Simulation summary

* HfO2/SiO2 on (001) Si0.75Ge0.25 coherently strained to silicon, Si atom (bonded to 3 Si at 2.30 to 2.34 Å and 1 Ge at 2.37 Å; 4.1 Å from the defect's centre; 6.0 Å into the Si0.75Ge0.25 from the Si0.75Ge0.25/SiO2 interface at the channel's upper face) at C on Si's site with added H (charge -1; 3.0 Å into the Si0.75Ge0.25 from the Si0.75Ge0.25/SiO2 interface at the channel's upper face) in a stack: hybrid DFT (HSE06) (remark: one small model of the interface; the alloy is an ordered stand-in) intrinsic-atomic-orbital (IAO) charge of Si (ground state) 0.04 e
* pseudomorphic Si0.5Ge0.5 on Si(001), Si atom (bonded to 2 Si at 2.37 to 2.50 Å and 1 Ge at 2.42 Å; 2.0 Å from the defect's centre; 2.1 Å into the Si0.5Ge0.5 from the interface) at a Ge vacancy (charge -1; spin moment 1 μB; 3.5 Å into the Si0.5Ge0.5 from the interface) in a stack: hybrid DFT (HSE06) (remark: one small model of the interface) intrinsic-atomic-orbital (IAO) charge of Si (ground state) 0.04 e
* SiO2 on Si0.75Ge0.25(001) strained to Si, Si atom (bonded to 2 Si at 2.31 to 2.34 Å and 1 Ge at 2.44 Å; 0.0 Å from the defect's centre; 0.7 Å into the Si0.75Ge0.25 from the interface) at a Si dangling bond (backed by two Si and one Ge, a centre of the Pb family) (charge -1; 0.7 Å into the Si0.75Ge0.25 from the interface) in a stack: hybrid DFT (HSE06) (remark: one small model of the interface; the alloy is an ordered stand-in) intrinsic-atomic-orbital (IAO) charge of Si (ground state) -0.28 e
* nitrided SiO2 on the polar faces of 4H-SiC, Si atom (bonded to 2 O at 1.57 to 1.61 Å, 1 H at 1.67 Å and 1 N at 1.68 Å; bonded to the added H; 1.5 Å into the amorphous SiO2 from the interface at the Si face (0001) of 4H-SiC) at an O vacancy with added H (charge +1; 0.8 Å into the amorphous SiO2 from the interface at the Si face (0001) of 4H-SiC) in a stack: hybrid DFT (HSE06) (remark: one small model of the interface; a lower structure may be missing) intrinsic-atomic-orbital (IAO) charge of Si (ground state) 1.62 e
* nitrided SiO2/Si(001), Si atom (bonded to 1 N at 1.75 Å, 1 S at 2.16 Å and 2 Si at 2.34 to 2.36 Å; bonded to the added S; 1.2 Å into the Si from the interface) at a regular Si-Si bond with added S (charge 0; 0.9 Å into the Si from the interface) in a stack: hybrid DFT (HSE06) (remark: one small model of the interface) intrinsic-atomic-orbital (IAO) charge of Si (ground state) 0.61 e
* SiO2/GaN (polar faces), Si atom (bonded to 2 O at 1.57 to 1.67 Å, 1 N at 1.80 Å and 1 Si at 2.37 Å; 1.5 Å from the defect's centre; 1.0 Å into the amorphous SiO2 from the interface at the N face (000-1) of GaN) at an O vacancy (charge 0; 1.3 Å into the amorphous SiO2 from the interface at the N face (000-1) of GaN) in a stack: hybrid DFT (HSE06) (remark: one small model of the interface) intrinsic-atomic-orbital (IAO) charge of Si (ground state) 1.25 e
* Si0.5Ge0.5(001)/SiO2 heterostructure with the Si0.5Ge0.5 epitaxially strained to Si, Si atom (bonded to 3 O at 1.64 to 1.65 Å and 1 Si at 2.63 Å; 1.3 Å from the defect's centre; 3.1 Å into the amorphous SiO2 from the interface) at an O vacancy (charge 0; 3.0 Å into the amorphous SiO2 from the interface) in a stack: hybrid DFT (HSE06) (remark: one small model of the interface; the alloy is an ordered stand-in) intrinsic-atomic-orbital (IAO) charge of Si (ground state) 1.39 e